DFT results

Within HSE06 hybrid DFT, LaScS2 in R-3m, #166 (remark: without LO-TO splitting) is found to have an ω_max(Γ) of 297 1/cm. K2SrMgBi2 in P-4m2, #115 was studied in PBE0 (remark: without LO-TO splitting), where its ω_max(Γ) equals 183 1/cm.